| Crystal | Symmetry | System | Method | Remark | Result |
|---|---|---|---|---|---|
| α-quartz SiO2 | P3221 | F on O's site next to a vacancy of O, charge 0, spin 1/2, about C1 symmetry, nucleus: O with 2 Si at 1.61 to 1.62 Å, 3.19 Å from the atom with the most spin | PBEsol on HSE06 geometries | - | ¹⁷O Fermi contact term -20.0 MHz; axial component of the ¹⁷O hyperfine tensor, (A∥ − A_iso)/2 -2.08 MHz; ¹⁷O quadrupole coupling constant -5.19 MHz; N↑ − N↓ in the atom's Voronoi cell 0.034 electrons |
| monoclinic HfO2 | P21/c | Mn on Hf's site, charge -1, spin 2, about C1 symmetry, nucleus: O with 2 Hf at 1.99 to 2.06 Å and 1 Mn at 2.15 Å, 2.15 Å from the atom with the most spin | r2SCAN on HSE06 geometries | in a test radical the isotropic part was over 25% off the all-electron value | ¹⁷O Fermi contact term -15.5 MHz; axial component of the ¹⁷O hyperfine tensor, (A∥ − A_iso)/2 -2.07 MHz |